Task: estimate the derived from r²SCAN and from the RPA on formation and cohesion (on r²SCAN's orbitals) result for Pd4In3Ge (Im-3m).
Answer: discrepancy in energy of formation between the random-phase approximation and the exchange-correlation functional 0.04 eV per atom

Task: estimate the derived from r²SCAN and from the RPA on formation and cohesion (on r²SCAN's orbitals) result for Ti8C2N3 (C2/m).
Answer: discrepancy in energy of formation between the random-phase approximation and the exchange-correlation functional 0.11 eV per atom